Calculated properties

compound, symmetry, case, theory, remark, result
fragmentation of Ti(CH3CH(CH2)CH3)I3 into TiI3 and CH3CH(CH2)CH3 (all adsorbed) on the aluminum-terminated (110) facet of Al3Ti, -, -, r2SCAN+rVV10//rev-vdW-DF2, the same calculation in rev-vdW-DF2 missed its lab check; may include the slab's own magnetism; the program warned about an electronic state, energy barrier for the surface reaction from the adsorbed initial state 0.42 eV
holes self-trapped as a peroxide in the +2 charge state in amorphous indium gallium oxide (In:Ga atomic ratio 1:1), -, "on atoms within a few Å of an O site at the top of the valence band, originally bonded to In at 2.00 Å, In at 2.04 Å, Fermi level at the conduction band minimum, against the perfect film", DD-PBE0, "a learned potential made the glass; not checked against measurements, and a related check on crystals missed; one site in one model; includes a lasting rearrangement of the glass", formation energy at charge +2 3.84 eV
Mo(110) with half a monolayer of O adsorbed at three-fold hollows in a (2×1) pattern, -, "Cl atom (in Cl4Si2; bonded to Si; one of 4 alike) of reacted Si2Cl6 (split into Cl4Si2 (on O) and 2 × Cl (on Mo)), at a coverage of 0.89/nm²", r2SCAN ΔSCF on r2SCAN+rVV10 geometries, not checked against measurements; other products may be lower, "Cl 2p3/2 CLS vs. Si-bonded Cl in gas-phase Si2Cl6 (WF of the adsorbate-free surface added) -1.33 eV; initial-state contribution to the Cl 2p3/2 core-level shift relative to Cl bonded to Si in gas-phase Si2Cl6, with the work function of the adsorbate-free surface added 0.43 eV; screening term in ΔEB(Cl 2p3/2) relative to Si-bound Cl in Si2Cl6(g), with the adsorbate-free work function φ added to the Fermi-referenced EB -1.76 eV"
amorphous In-Ga-Zn-O (In:Ga:Zn = 5:1:3), -, "Zn atom (bonded to 4 O at 1.90 to 2.10 Å), pristine structure from quench run 3", DFT (r2SCAN), such values missed their lab check; a learned potential made the glass, ⁶⁷Zn quadrupolar coupling constant C_Q 24.4 MHz; quadrupole asymmetry parameter η 0.85
"HfO2(001) (monoclinic, aminated, 3.8 bridging NH2 + 3.8 bridging OH per nm²)", -, "C atom (in C5H7O2; bonded to O and 2 C; one of 2 alike) of reacted acetylacetone (enol) (split into C5H7O2 (on Hf) and H (on N)), at a coverage of 0.95/nm²", r2SCAN ΔSCF on r2SCAN+rVV10 geometries, "not checked against measurements; the surface is metastable, as it has a lower form; other products may be lower", "initial-state part of the C 1s shift (relative to C bonded to O and 2 C in gaseous Hacac, 1.25, 1.43 and 1.50 Å from its heavy neighbours) 0.69 eV"
InGaZnO4 in the amorphous state, -, "Zn atom (bonded to 4 O; to 5 O without the defect; 2.92 Å from the defect) at interstitial H (charge +1; as a hydroxyl; nearest metals Zn at 2.4 Å, Zn at 2.5 Å, Zn at 2.6 Å, In at 2.7 Å and Zn at 2.9 Å)", DFT (r2SCAN), "not checked against measurements; a learned potential made the glass; includes a lasting rearrangement of the glass; without the cell's charged background, about 0.2 eV higher per unit of positive charge; with the core hole its sign may differ", Zn 1s BE shift (initial state only) vs. mean Zn BE of the defect-free film 0.50 eV; change in the atom's initial-state Zn 1s binding energy on introducing the defect 0.23 eV
organosilicate glass (SiCOH) with one methyl group to each Si (modelled as Si22C22O33H66), -, "one triplet O2 molecule, at one cell's bottleneck, centred 1.19 Å from the nearest atom of the undisturbed glass, closest contact O to H 2.53 Å, at the transition state", r2SCAN+rVV10, "the glass is a bond-switching model; the search can miss sites where the gas takes an electron or reacts; what the saddle joins is unconfirmed; one of the path's saddles is unconfirmed, so the barrier may be too low; the top is approximate, as no saddle converged", "harmonic wavenumber ν̃ of the highest-frequency guest mode in a rigid glass matrix 1630 1/cm; rigid-host harmonic frequency ω of guest mode 2 (in descending order of frequency) 110 1/cm; ω_harm of the guest (3rd highest mode, fixed host) 100 1/cm; harmonic vibrational frequency of the guest's 4th highest mode with the glass atoms frozen 80 1/cm; harmonic vibrational frequency of the guest's 5th highest mode with the glass atoms frozen 80 1/cm"
AlF3 bulk phase, R-3c, etch reaction AlF3(s) + 2 HCOOH(g) → AlF(HCOO)2(g) + 2 HF(g), r2SCAN+rVV10, -, total reaction energy per atom removed 3.20 eV
CHF3 adsorbed on bare rutile TiO2(110), -, "coverage 0.87 per nm², intact", ωB97M-V//r2SCAN+rVV10, not checked against measurements; depends on the slab's thickness, "E_slab+ads − E_slab − E_ads,free -0.66 eV"
"Si(100)-(2×1), with one H on each dimer atom", -, "O atom (in O2S; bonded to S, and to Si of the surface) of reacted SO2 (inserted into a surface Si-Si bond), coverage 0.85 per nm²", r2SCAN on r2SCAN+rVV10 geometries, other products may be lower, "ground-state partial charge on O from Bader analysis -1.41 e; Bader charge on O in the core-hole state, including the charge of the hole -0.84 e; Bader electron gain ΔN of the adsorbate in response to core ionization (overestimates the transferred charge) 0.36"
gaseous SiH3(hfac), -, name: (hexafluoroacetylacetonato)silane, ωB97M-V without VV10//ωB97X-D3(BJ), -, molecular dipole moment 0.84 D
alpha-quartz silicon(IV) oxide, -, "pair made of As at the Si position and interstitial H, charge -1, spin 1/2, about C1 symmetry, nucleus: Si with 4 O at 1.58 to 1.63 Å, 2.94 Å from the atom with the most spin", DD-PBE0 on HSE06 geometries, this charge is never the stable one; the isotropic part lacks core polarization, isotropic ²⁹Si hyperfine parameter A_iso -21.0 MHz; axial component b of the ²⁹Si hyperfine tensor (A∥ = a + 2b) -1.78 MHz